Calculated properties

compound; system; theory; remark; Ea,des of the gaseous product at 250 °C (Arrhenius) [eV]; log₁₀ of the Arrhenius prefactor for desorption of the gaseous reaction product, in s⁻¹, at 250 °C; lg(k_des/s⁻¹) for gaseous product desorption, T = 250 °C
amorphous SiO2 with 4.1 OH per nm²; "reaction [C2H3O2]* + CoCp(CO)2 → [C2H3O2]Co(C5H5)(CO)* + CO (CoCp(CO)2 = dicarbonyl(cyclopentadienyl)cobalt) at a full inhibitor layer of acetic acid (bound by AcOH + OH* → C2H3O2* + H2O; 3.4 per nm²), 1.45 nm² cell, gas at 10 Pa"; transition-state theory on r2SCAN+rVV10; "not checked against measurements; one patch of a glass that a learned potential made; the slab has a lower form; with estimated vibrations"; 0.36; 14.8; 11.4
chlorinated monoclinic HfO2(-111), with 2.3 terminal Cl and 6.9 bridging Cl per nm²; reaction Mo(PhEt)2 → Mo(PhEt)* + PhEt (Mo(PhEt)2 = bis(ethylbenzene)molybdenum), 1.31 nm² cell, gas at 10 Pa; transition-state theory on r2SCAN+rVV10; "not checked against measurements; includes the strain of a crowded layer"; 0.51; 16.7; 11.8